{"formula": "BrClZr", "sg": "P2_1/m, No. 11", "xc": "rVV10", "shear modulus (Hill average) [GPa]": 18.72, "Young's modulus (Hill average) [GPa]": 47.30, "Poisson's ratio (Hill average)": 0.263}
{"formula": "Sc3RuAl3Sn2", "sg": "P-62m", "xc": "SevenNet-l3i5 (machine-learned potential)", "shear modulus (Hill average) [GPa]": 34.55, "Young's modulus (Hill average) [GPa]": 91.53, "elastic constant C11 [GPa]": 125.5, "elastic constant C12 [GPa]": 69.87, "elastic constant C13 [GPa]": 66.17, "elastic constant C33 [GPa]": 127.3}